Computed values

Formula & Case & Method & Remark & Free-surface segregation energy from an interstitial site in bulk Rh (negative if bound) (solute at its most stable site on either fracture surface) [eV] \\
\hline
O solute at the Σ3 (111)[1$\bar{1}$0] STGB in fcc Rh & 0.75 nm² per solute atom & DFT (r2SCAN) & not checked against measurements; the host has moments that may be an artifact & -3.22 \\